formula & system & method & remark & O 1s BE (vs. E$_{vac}$ of the adsorbate-free surface, one-point calibration to experiment) [eV] & O 1s binding energy shift relative to the substrate peak [eV] & O 1s BE shift from the substrate line (initial-state part only) [eV] & final-state term of ΔE$_B$(O 1s) relative to the substrate peak [eV] \\
\hline
(101) surface of α-cristobalite SiO$_2$ with a single-silanol density of 4.9 nm⁻² & surface O atom (bonded to Si, and to Mo of the adsorbate; 0.3 Å below the adsorbate-free surface's top heavy atom) beside the adsorbed product of the step O-SiMe3* + MoO2Cl2 → O-MoO2Cl* + SiMe3Cl (earlier: SiMe3(NMe2) binds at O-H and loses NMe2 as HNMe2), coverage 0.61 per nm² & r²SCAN ΔSCF on r²SCAN+rVV10 geometries & its lab check passed, but had no case like this; the product may have lower forms & 537.80 & -0.17 & 0.63 & -0.80 \\